Computed values

[optB88-vdW] cubic GaCuZnIr (F-43m): V/N = 14.0 Å3/atom
[HSE06] cubic In3AlSe4 (Pm-3m): V/N = 23.9 Å3/atom
[r2SCAN] orthorhombic NiCaO2 (Cmcm) (remark: doubtful): V/N = 12.1 Å3/atom
[BEEF-vdW] orthorhombic Al4RhRu3 (Cmmm): V/N = 13.6 Å3/atom
[mBEEF] rhombohedral RhKF6 (R-3): V/N = 15.8 Å3/atom
[rVV10] monoclinic Al2P2Se5S (Cm): V/N = 25.8 Å3/atom
[rMS-RPBEl] monoclinic AlLiSe2O8 (C2/m) (remark: doubtful: it relaxed to a cell whose proportions differ from the given one's by over 8%): V/N = 13.5 Å3/atom
[r2SCAN+rVV10] LuInSe2 (R3m): V/N = 27.0 Å3/atom
[OFR2] trigonal W2TaMo2N5 (P3m1): V/N = 10.3 Å3/atom
[HSE12] hexagonal AlPdTi (P6_3/mmc): V/N = 15.1 Å3/atom
[r2SCAN] rhombohedral TaHf2CN (R3m): V/N = 13.6 Å3/atom
[PBEsol] orthorhombic BeHF (I2_12_12_1): V/N = 10.5 Å3/atom